First-principles data

NaTl3Cu4Te2O12 (C2/m, #12), substitutional Ag on the Cu site (Ag_Cu), 1 of 8 replaced by PBE0 (remark: not the ground state; doubtful: the cells may be in different spin or electronic states, so their differences needn't come from the stated change) => net spin moment of the cell 6 μB
LiZnPO4 (I-4, #82), substitutional Ge on the P site (Ge_P), 1 of 5 replaced by DFT-LDA => net spin moment of the cell 1 μB, largest spin moment on one atom 0.179 μB
RbBrCl2 (P63/mmc, #194), neutral Rb monovacancy (V_Rb), periodic cell with 32 atoms by GGA-PBEsol => net spin moment of the cell 0.945 μB, largest spin moment on one atom 0.050 μB
α-MoO3, substitutional vanadium on the Mo site, 25% V substitution by TASK (remark: doubtful) => net spin moment of the cell 0.989 μB, largest spin moment on one atom 0.590 μB